Computed values

We ran MACE-MPA-0 (machine-learned potential) on hexagonal HfCo₆Ge₄Si₂ (#187) (+2% biaxial strain parallel to (112̄0), zero out-of-plane strain) and found that its total energy per atom referenced to zero strain is 14.02 meV/atom and its average in-plane stress (σxx + σyy)/2 (tensile > 0) is 8.225 GPa.

When cubic SrTiO₃ (+1.6% axial strain along [110] at fixed cross-section) is calculated with DFT (PBE), the total energy per atom referenced to zero strain is 2.945 meV/atom and the σ_uniaxial (tensile > 0) is 4.815 GPa.

We ran MACE-MPA-0 (machine-learned potential) on orthorhombic IrPtO₄ (#47) (-1.5% biaxial strain parallel to (001), zero out-of-plane strain) and found that its total energy per atom referenced to zero strain is 9.365 meV/atom and its average in-plane stress (σxx + σyy)/2 (tensile > 0) is -9.373 GPa.

We ran MACE-MPA-0+D3(BJ) (machine-learned potential) on β-Y₂Si₂O₇ ((100) biaxial strain, ε = +0.8%) and found that its total energy per atom referenced to zero strain is 0.937 meV/atom and its average in-plane stress (σxx + σyy)/2 (tensile > 0) is 1.416 GPa.

When trigonal Mo₄SSe₇ (#156) ((0001) biaxial strain, ε = -2.4%) is calculated with PBE+D3(BJ), the total energy per atom referenced to zero strain is 17.11 meV/atom and the average in-plane stress (σxx + σyy)/2 (tensile > 0) is -5.979 GPa.

We ran SevenNet-0 (machine-learned potential) on hcp Co (#194) (+3.6% biaxial strain parallel to (0001), zero out-of-plane strain) and found that its total energy per atom referenced to zero strain is 24.53 meV/atom and its average in-plane stress (σxx + σyy)/2 (tensile > 0) is 10.67 GPa.

We ran PET-OMat-S (machine-learned potential) on tetragonal Ba₂ZrPbO₆ (#123) ((110) biaxial strain, ε = -1%) and found that its total energy per atom referenced to zero strain is 2.667 meV/atom and its average in-plane stress (σxx + σyy)/2 (tensile > 0) is -2.759 GPa.

We ran PBE+D3(BJ) on nevskite (BiSe) (P-3m1) (+1% biaxial strain in the (0001) plane, other dimensions held) and found that its total energy per atom referenced to zero strain is 1.987 meV/atom and its average in-plane stress (σxx + σyy)/2 (tensile > 0) is 1.079 GPa.

We ran DFT (PBEsol) on monoclinic Ni₃Au₃Sn₂ (#6) (+1% biaxial strain parallel to (001), zero out-of-plane strain) and found that its total energy per atom referenced to zero strain is 2.905 meV/atom and its average in-plane stress (σxx + σyy)/2 (tensile > 0) is 3.066 GPa.

When Al2NP (R3m) (-1% biaxial strain in the (11-20) plane) is calculated with DFT-LDA, the total energy per atom referenced to zero strain is 2.266 meV/atom and the average in-plane stress (σxx + σyy)/2 (tensile > 0) is -2.622 GPa.

We ran r2SCAN meta-GGA on tetragonal WTeMo₂O₁₂ (#75) ((100) biaxial strain, ε = -1.5%) and found that its total energy per atom referenced to zero strain is 6.103 meV/atom and its average in-plane stress (σxx + σyy)/2 (tensile > 0) is -5.136 GPa.

When Nd2AlGaO6 (R-3) (-1.5% biaxial strain in the (0001) plane) is calculated with SevenNet-l3i5 (machine-learned potential), the total energy per atom referenced to zero strain is 6.565 meV/atom and the average in-plane stress (σxx + σyy)/2 (tensile > 0) is -6.261 GPa.